DFT results

Crystal & Symmetry & Theory & Calculated energy band gap [eV] \\
\hline
cubic potassium hexachlorostannate(IV) & Fm-3m, #225 & HSE & 3.63 \\